First-principles data

Si2N2O (Cmc21), B on Si's site next to C on N's site, charge 0, atom: Si with 1 O at 1.62 Å, 2 N at 1.71 to 1.72 Å and 1 C at 1.87 Å, 1.9 Å from the defect by r2SCAN ΔSCF (remark: such values missed their lab check; the frozen core may make Si's shifts 10 to 20% too large) → Si 2p BE shift vs. pristine crystal -0.28 eV, Si 2p BE shift due to initial-state effects, relative to the perfect lattice -0.06 eV, final-state relaxation contribution to the Si 2p BE shift from the perfect-lattice value -0.22 eV
simulation model 2 of a non-crystalline SiO2 layer over non-crystalline InGaZnO4, Si atom (bonded to 4 O at 1.57 to 1.77 Å; 2.7 Å from the defect's centre; 5.1 Å into the amorphous SiO2 from the interface) at an O vacancy with added H (charge +3; 4.6 Å into the amorphous SiO2 from the interface) in a stack by PBEsol ΔSCF on HSE06 geometries (remark: atoms' shifts narrowly missed their lab check; one small model of the interface; includes a wider rearrangement of the stack; atoms move off their sites; the passivant doesn't stay bonded at the defect; the frozen core made Si's shifts 12% too large in test molecules) → Si 2p chemical shift from the average binding energy in the bulk-like region of the amorphous SiO2 in the absence of the defect 2.08 eV, initial-state Si 2p CLS vs. the mean line of the defect-free a-SiO2 interior 2.22 eV, final-state relaxation component of the silicon 2p photoemission shift from the average line inside the amorphous SiO2 before the defect is introduced -0.14 eV
HfO2/SiO2 dielectric stack on the (001) surface of Si0.75Ge0.25 constrained in plane to the Si lattice constant, Si atom (bonded to 3 Si at 2.36 to 2.39 Å and 1 Ge at 2.48 Å; 3.7 Å from the defect's centre; 7.4 Å into the Si0.75Ge0.25 from the Si0.75Ge0.25/SiO2 interface at the channel's upper face) at a Si vacancy (charge -1; spin moment 1 μB; 7.3 Å into the Si0.75Ge0.25 from the Si0.75Ge0.25/SiO2 interface at the channel's upper face) in a stack by PBEsol ΔSCF on HSE06 geometries (remark: atoms' shifts narrowly missed their lab check; one small model of the interface; the alloy is an ordered stand-in; the mean of any spin-split line; the frozen core made Si's shifts 12% too large in test molecules) → Si 2p core-level shift relative to the mean binding energy inside defect-free Si0.75Ge0.25 -0.34 eV
nitrided SiO2 on 4H-SiC(11-20), Si atom (bonded to 1 N at 1.78 Å and 3 C at 1.86 to 1.91 Å; 4.7 Å from the defect's centre; 2.2 Å into the 4H-SiC from the interface) at interstitial H (charge -1; 6.8 Å into the 4H-SiC from the interface) in a stack by HSE06 ΔSCF (remark: atoms' shifts narrowly missed their lab check; one small model of the interface; the frozen core made Si's shifts 12% too large in test molecules) → Si 2p core-level shift relative to the mean binding energy inside defect-free 4H-SiC 0.00 eV
HfO2/Si(001), Si atom (bonded to 4 Si at 2.41 to 2.54 Å; 0.8 Å from the defect's centre; 4.0 Å into the Si from the interface) at a Si vacancy (charge -1; spin moment 1 μB; 4.6 Å into the Si from the interface) in a stack by PBEsol ΔSCF on HSE06 geometries (remark: atoms' shifts narrowly missed their lab check; one small model of the interface; the mean of any spin-split line; atoms move off their sites; the frozen core made Si's shifts 12% too large in test molecules) → XPS binding-energy shift of Si 2p from the same atom's defect-free value 0.37 eV
epi-Si0.5Ge0.5 on (001) Si with no strain relaxation, Si atom (bonded to 1 H at 1.71 Å and 4 Si at 2.33 to 2.53 Å; bonded to the added H; 6.3 Å into the Si from the interface) at interstitial H (charge -1; 7.3 Å into the Si from the interface) in a stack by HSE06 ΔSCF (remark: atoms' shifts narrowly missed their lab check; one small model of the interface; the frozen core made Si's shifts 12% too large in test molecules) → XPS binding-energy shift of Si 2p from the same atom's defect-free value -0.43 eV
4H-SiC, C self-interstitial neighboring Ti on the Si site (C_i–Ti_Si), 4H polytype, charge +2, on the Si site with 4 C at 1.88 to 1.89 Å and the C site with 4 Si at 1.89 Å, atom: Si with 4 C at 1.84 to 1.89 Å, 1.9 Å from the defect by HSE06 ΔSCF on r2SCAN geometries (remark: such values missed their lab check; the frozen core may make Si's shifts 10 to 20% too large) → Si 2p binding energy shift with respect to the corresponding site in the pristine bulk 1.24 eV, Si 2p XPS chemical shift vs. the mean of all silicon sites in the defect-free crystal 1.26 eV
interface model of orthorhombic Hf0.5Zr0.5O2(100) on a-SiO2, Si atom (bonded to 3 O at 1.61 to 1.66 Å and 1 Si at 2.27 Å; 2.6 Å from the defect's centre; 1.6 Å into the amorphous SiO2 from the interface) at an O vacancy (charge 0; 0.6 Å into the amorphous SiO2 from the interface) in a stack by HSE06 ΔSCF (remark: atoms' shifts narrowly missed their lab check; one small model of the interface; the alloy is an ordered stand-in; includes a wider rearrangement of the stack; the frozen core made Si's shifts 12% too large in test molecules) → Si 2p chemical shift from the average binding energy in the bulk-like region of the amorphous SiO2 in the absence of the defect -1.37 eV
Si4O5N2/Si(001), Si atom (bonded to 3 O at 1.59 to 1.78 Å and 1 Si at 2.32 Å; 1.7 Å from the defect's centre; 0.9 Å into the amorphous Si4O5N2 from the interface) at an N vacancy (charge +1; 1.9 Å into the amorphous Si4O5N2 from the interface) in a stack by PBEsol ΔSCF on HSE06 geometries (remark: atoms' shifts narrowly missed their lab check; one small model of the interface; atoms move off their sites; the frozen core made Si's shifts 12% too large in test molecules) → XPS binding-energy shift of Si 2p from the same atom's defect-free value 1.29 eV, initial-state component of the Si 2p CLS vs. the same atom in the defect-free cell 1.26 eV, Si 2p chemical shift due to final-state effects, relative to the same atom in the defect-free system 0.03 eV
HfO2/SiO2 on Si(001), Si atom (bonded to 1 B at 2.05 Å and 3 Si at 2.38 to 2.39 Å; bonded to the added B; 1.7 Å into the Si from the Si/SiO2 interface at the channel's upper face) at a Si dangling bond (backed by two Si and one O) with B in place of the Si (charge 0; 1.0 Å into the Si from the Si/SiO2 interface at the channel's upper face) in a stack by HSE06 ΔSCF (remark: atoms' shifts narrowly missed their lab check; one small model of the interface; the frozen core made Si's shifts 12% too large in test molecules) → ΔEB(Si 2p) referenced to the mean EB inside the Si without the defect -0.14 eV
Si3N4 on Si(001), Si atom (bonded to 4 N at 1.72 Å; 2.3 Å from the defect's centre; 1.0 Å into the amorphous Si3N4 from the interface) at interstitial H (charge 0; spin moment 1 μB; 0.3 Å into the Si from the interface) in a stack by HSE06 ΔSCF (remark: atoms' shifts narrowly missed their lab check; one small model of the interface; the mean of any spin-split line; the H stays a proton, with its electrons on the stack's own atoms; the frozen core made Si's shifts 12% too large in test molecules; includes this model's interface dipole) → ΔEB(Si 2p) referenced to the mean EB inside the Si without the defect 1.99 eV
cubic BAs (F-43m), Si on As's site next to Si on B's site, charge 0, atom: Si with 3 B at 2.01 Å and 1 Si at 2.24 Å, part of the defect by PBEsol ΔSCF on r2SCAN geometries (remark: such values missed their lab check; one k-point can split like atoms by about 0.3 eV; the frozen core may make Si's shifts 10 to 20% too large) → ΔEB(Si 2p) relative to Si_B (q = +1) -1.88 eV
SiO2 on Si(001) under 1.5% biaxial compression, Si atom (bonded to 3 Si at 2.36 to 2.38 Å; 0.0 Å from the defect's centre; 0.5 Å into the Si from the interface) at a Si dangling bond (backed by three Si) (charge -1; 0.5 Å into the Si from the interface) in a stack by HSE06 ΔSCF (remark: atoms' shifts narrowly missed their lab check; one small model of the interface; the frozen core made Si's shifts 12% too large in test molecules) → XPS binding-energy shift of Si 2p from the same atom's defect-free value -1.56 eV
epi-Si0.75Ge0.25 on (001) Si with no strain relaxation, Si atom (bonded to 3 Si at 2.35 Å and 1 Ge at 2.39 Å; 2.4 Å from the defect's centre; 7.6 Å into the Si0.75Ge0.25 from the other interface) at interstitial H (charge -1; 7.8 Å into the Si0.75Ge0.25 from the interface) in a stack by PBEsol ΔSCF on HSE06 geometries (remark: atoms' shifts narrowly missed their lab check; one small model of the interface; the frozen core made Si's shifts 12% too large in test molecules) → XPS binding-energy shift of Si 2p from the same atom's defect-free value -0.28 eV, initial-state component of the Si 2p CLS vs. the same atom in the defect-free cell -0.28 eV, Si 2p chemical shift due to final-state effects, relative to the same atom in the defect-free system 0.00 eV
monoclinic HfO2(001) film on an amorphous SiO2 substrate, Si atom (bonded to 3 O at 1.62 to 1.64 Å and 1 Si at 2.42 Å; 1.4 Å from the defect's centre; 6.1 Å into the amorphous SiO2 from the interface) at an O vacancy (charge 0; 6.2 Å into the amorphous SiO2 from the interface) in a stack by HSE06 ΔSCF (remark: atoms' shifts narrowly missed their lab check; one small model of the interface; the frozen core made Si's shifts 12% too large in test molecules) → Si 2p chemical shift from the average binding energy in the bulk-like region of the amorphous SiO2 in the absence of the defect -0.80 eV
zinc-blende GaSb, Sb vacancy neighboring Si on the Sb site (VSb–SiSb), charge +2, atom: Si with 4 Ga at 2.39 to 2.46 Å, part of the defect by r2SCAN ΔSCF (remark: such values missed their lab check; one k-point can split like atoms by about 0.3 eV; the frozen core may make Si's shifts 10 to 20% too large) → ΔEB(Si 2p) relative to Si_Sb (q = -1) 0.64 eV, initial-state contribution to the Si 2p core-level shift relative to substitutional Si on the Sb site in charge state -1 0.63 eV, core-hole screening contribution to the Si 2p binding-energy shift with respect to substitutional Si_Sb with charge -1 0.01 eV
cubic GaP, P vacancy neighboring Si on the Ga site (VP–SiGa), charge 0, atom: Si with 3 P at 2.32 to 2.35 Å, part of the defect by HSE06 ΔSCF on r2SCAN geometries (remark: such values missed their lab check; one k-point can split like atoms by about 0.3 eV; the frozen core may make Si's shifts 10 to 20% too large) → ΔEB(Si 2p) relative to Si_Ga (q = +1) -1.76 eV
TaN(001)/a-SiO2/TaN(001) (+4.0 O/nm²), Si atom (bonded to 3 O at 1.65 to 1.70 Å and 1 Si at 2.41 Å; 1.2 Å from the defect's centre; 5.1 Å into the amorphous SiO2 from the electrode's outer plane) at an O vacancy (3.9 Å into the amorphous SiO2 from the electrode's outer plane) in a stack by r2SCAN ΔSCF (remark: atoms' shifts narrowly missed their lab check; one small model of the interface; the frozen core made Si's shifts 12% too large in test molecules) → XPS binding-energy shift of Si 2p from the same atom's defect-free value -0.91 eV
pseudomorphic Ge on Si(001), Si atom (bonded to 1 H at 1.65 Å, 2 Si at 2.33 Å and 2 Ge at 2.37 to 2.57 Å; bonded to the added H; 1.0 Å into the Si from the interface) at interstitial H (charge -1; 1.9 Å into the Si from the interface) in a stack by PBEsol ΔSCF on HSE06 geometries (remark: atoms' shifts narrowly missed their lab check; one small model of the interface; the frozen core made Si's shifts 12% too large in test molecules) → XPS binding-energy shift of Si 2p from the same atom's defect-free value -0.37 eV, initial-state component of the Si 2p CLS vs. the same atom in the defect-free cell -0.41 eV, Si 2p chemical shift due to final-state effects, relative to the same atom in the defect-free system 0.04 eV
SiO2 film on the GaN(1-100) substrate, Si atom (bonded to 3 O at 1.61 to 1.63 Å and 1 Si at 2.41 Å; 1.2 Å from the defect's centre; 4.6 Å into the amorphous SiO2 from the interface) at an O vacancy (charge 0; 4.3 Å into the amorphous SiO2 from the interface) in a stack by r2SCAN ΔSCF on HSE06 geometries (remark: atoms' shifts narrowly missed their lab check; one small model of the interface; the frozen core made Si's shifts 12% too large in test molecules) → XPS binding-energy shift of Si 2p from the same atom's defect-free value -0.78 eV
rutile GeO2 (P42/mnm), Al on Ge's site next to Si on Ge's site, charge -1, atom: Si with 6 O at 1.76 to 1.85 Å, part of the defect by r2SCAN ΔSCF (remark: such values missed their lab check; the frozen core may make Si's shifts 10 to 20% too large) → ΔEB(Si 2p) relative to Si_Ge (q = 0) -0.45 eV, initial-state contribution to the Si 2p core-level shift relative to substitutional Si on the Ge site in charge state 0 -0.47 eV, core-hole screening contribution to the Si 2p binding-energy shift with respect to substitutional Si_Ge with charge 0 0.02 eV
baddeleyite-type HfO2, interstitial Cu atom neighboring Si on the Hf site (Cu_i–Si_Hf), charge +3, atom: Si with 5 O at 1.65 to 1.86 Å and 1 Cu at 2.55 Å, part of the defect by HSE06 ΔSCF on r2SCAN geometries (remark: such values missed their lab check; the frozen core may make Si's shifts 10 to 20% too large) → ΔEB(Si 2p) relative to Si_Hf (q = 0) 0.96 eV
amorphous Al2O3 on amorphous SiO2, Si atom (bonded to 4 O at 1.60 to 1.62 Å; 3.4 Å from the defect's centre; 4.1 Å into the amorphous SiO2 from the interface) at interstitial H (charge +1; 3.3 Å into the amorphous SiO2 from the interface) in a stack by PBEsol ΔSCF on HSE06 geometries (remark: atoms' shifts narrowly missed their lab check; one small model of the interface; the frozen core made Si's shifts 12% too large in test molecules) → XPS binding-energy shift of Si 2p from the same atom's defect-free value 0.86 eV, initial-state component of the Si 2p CLS vs. the same atom in the defect-free cell 0.86 eV, Si 2p chemical shift due to final-state effects, relative to the same atom in the defect-free system 0.00 eV
nitrided SiO2 on Si0.75Ge0.25(110) strained to Si, Si atom (bonded to 3 O at 1.60 to 1.61 Å and 1 N at 1.73 Å; bonded to the added O; 0.8 Å into the amorphous SiO2 from the interface) at an N dangling bond (backed by two Si) with O in place of the N (charge 0; 0.1 Å into the amorphous SiO2 from the interface) in a stack by HSE06 ΔSCF (remark: atoms' shifts narrowly missed their lab check; one small model of the interface; the frozen core made Si's shifts 12% too large in test molecules; includes this model's interface dipole) → Si 2p core-level shift relative to the mean binding energy inside defect-free Si0.75Ge0.25 2.80 eV